First-principles data

compound  space group  system  method  result
LiSiBO4  I-4  (112) surface  r²SCAN  specific surface energy 1.3 J/m²
ReAl (001) surface  P4/nmm, #129  -  RPBE  H adsorption energy (RPBE) -0.67 eV; RPBE adsorption energy of CH3 -0.21 eV; RPBE-calculated ΔE_ads(H) − ΔE_ads(CH3) -0.46 eV
HoOCl  P4/nmm, #129  -  r²SCAN (on a learned potential's structures, which DFT didn't relax again where its forces were small, with any size correction from that potential's own relaxations)  migration energy of interstitial copper 0.83 eV
C11b Ti2Pd  -  -  r²SCAN+rVV10  theoretical density 7.09 g/cm³; signed distance to the hull of all other phases (positive above) -41 meV/atom; cohesive energy E_c 5.21 eV/atom; N(E_F) 0.57 per eV per atom
AlVO4  C2/m, #12  -  r²SCAN+rVV10  volume per atom 11 Å³/atom
defect chalcopyrite CdGa2Se4 (100) surface  I-4, #82  -  r²SCAN+rVV10  ionisation potential from a semi-local functional 6.75 eV; EA (semi-local DFT) 4.94 eV
Ta2O5  I41/amd  -  r²SCAN  magnetization M 0.0 μ_B/atom
Li2TiCl6  C2/m  -  r²SCAN+rVV10  theoretical density 2.40 g/cm³; signed distance to the hull of all other phases (positive above) -3 meV/atom; cohesive energy E_c 3.78 eV/atom
Y3Cu4Si4  Immm, #71  compare: mixture  LDA against the same mixture  LDA decomposition energy (compound minus competing-phase mixture) -5 meV/atom
TiN: the TiN(001) surface with 2 Cl and 1 H added, and 1 Ti removed, structure f5feeb  -  -  r²SCAN  energy relative to the starting structure -2.22 eV
MgAuAs  F-43m  (100) surface  r²SCAN  specific surface energy 0.6 J/m²
oxygen-bridged dimer NC–Si–O–Si(NH)–Cl at an applied strain of +1.5%  -  -  VASP (PBE, half hole)  N 1s binding energy shift -0.94 eV; Si 2p chemical shift for the right-hand atom 1.63 eV
CdGa2Se2S2  P21  (100) surface  r²SCAN+rVV10  ionisation potential from a semi-local functional 7.00 eV; EA (semi-local DFT) 4.65 eV
LaCoSb2  P4/nmm, #129  -  r²SCAN+rVV10  theoretical density 7.51 g/cm³; N(E_F) 0.413 per eV per atom
Cd-based ZIF bearing F at ring positions 2, 4 and 5  -  -  PBE perturbation theory with r²SCAN-D4 force constants  low-frequency dielectric constant 1.96
YSF  P63mc, #186  -  an optimally tuned hybrid (PBE-based)  tuned short-range exact-exchange mixing parameter 36.1 %; WF spread Ω for the orbital used to tune the hybrid 2.17 Å²